HSE06 on r2SCAN geometries run on amorphous InGaZnO4 of low density (5.24 g/cm³), Ga atom (bonded to 4 O at 1.83 to 1.86 Å), defect-free, quenched sample 2 (remark: such values missed their lab check; a learned potential made the glass) finished: ⁷¹Ga QCC (C_Q) = 13.1 MHz